formula  symmetry  system  method  result
Ba3In2Ge4  P31m  -  r²SCAN  E_form -0.60 eV/atom
Ti4NbC3N2  I4/mmm  -  r2SCAN with the coupling to phonons  r2SCAN electronic specific heat coefficient γ, including any spin-orbit correction 13.58 mJ/(mol K²)
α-aluminium trifluoride  R-3c  -  DD-r2SCANH  Eg^dir − Eg (DD-r2SCANH) 0.00 eV
MgIn  I41/a  -  r²SCAN  middle principal plasma frequency normalised by the highest 1; integrated solar absorptance A_sol of an optically flat surface 25 %; light transmittance τv of a layer of thickness 10 nm under daylight illumination 10 %; plasmonic FOM (−Re ε/Im ε) at 633 nm 0.53; reflectance R at λ = 633 nm 76 %; reflectance difference between polarizations at 633 nm 8 points
Be2PdS3  P4_2/mmc  -  r²SCAN  magnetic moment per atom 0.00 μB/atom
Tl2InGaTe4  I-42m  temperature: 600, bands: hse06, carriers: electrons, doping: 19  AMSET without the carriers' screening of phonons (r2SCAN's bands fitted to HSE06's, with spin-orbit coupling)  AMSET electron drift mobility at T = 600 K 21 cm²/(V s); AMSET-calculated n-type mobility at 600 K along the axis with the second-highest mobility 19 cm²/(V s); fraction of electron scattering due to polar phonons in the pure crystal at 600 K 96 %; Fröhlich scattering rate for electrons in the pristine material at 600 K 183.7 per ps; AMSET carrier mobility at an n-type doping level of 10¹⁹ cm⁻³ and T = 600 K 20 cm²/(V s); electrical conductivity at an electron concentration of 10¹⁹ cm⁻³ and 600 K (AMSET) 33 S/cm
PtZn4  I4/m  (110) surface  r²SCAN  E_surf 1.27 J/m2
LiCuCl4  P2_1/c  -  phonons at Γ and the response to a field (r2SCAN+U+rVV10)  static dielectric constant used in AMSET 9.1; polar phonon effective energy ħω_eff 24 meV
KTl5O3  P31m  -  r²SCAN  calculated density 8.64 g/cm3; energy relative to competing phases -4 meV/atom; energy of cohesion 3.02 eV/atom
Re3CoOs  Ama2  -  r²SCAN  mean atomic volume 13.7 Å³/atom
Sr2SnO4 (distrontium stannate)  P4_2/ncm  -  r²SCAN  E_form -2.65 eV/atom
Fe3NiP10Se2  P-1  -  PBEsol  calculated density 4.92 g/cm3; energy relative to competing phases 34 meV/atom; electronic density of states at the Fermi level N(EF) 0.02 per eV per atom
PbTh7O16  Fm-3m  -  HSE06  E_form -3.56 eV/atom
Li2Ca6Sc4O11  R-3m  -  r2SCAN, from the optical spectrum  intraband plasma energy ħω_p 2.26 eV
In7B6Se6  R-3  -  r²SCAN  bulk modulus 9 GPa
CsAgP  Cmce  temperature: 300, mass of: Ag, mass: 197.0  Boltzmann equation in PET-MAD, on a structure that the potential relaxed and DFT didn't, with Ag's mass set to 197  average lattice thermal conductivity at room temperature from the Boltzmann transport equation (machine-learned potential, mass of one element changed) 0.94 W/mK; κL along the highest-κL direction with one element's mass modified (BTE, MLIP, 300 K) 1.11 W/mK; smallest principal value of the MLIP-based BTE lattice thermal conductivity tensor at room temperature with the mass of one element artificially altered 0.69 W/mK; κ_lat anisotropy (max/min) at room temperature from the phonon BTE using an ML potential, with mass substitution on one element 1.61; average κL at room temperature without isotope scattering (MLIP, BTE, one element's mass altered) 0.94 W/mK; average fractional linewidth Γ/ω at room temperature from the ML-potential phonon BTE with a fictitious mass for one atomic species 2.33 %